Computed values

Q: What does DFT-LDA give for AlSc2Ga3P5N (No. 157) (remark: doubtful: it includes the strain energy of another functional's geometry)?
A: The E_mix (ref. Ga3Sc2AlN6 and Ga3Sc2AlP6, both P31m) is 139.7 meV per atom.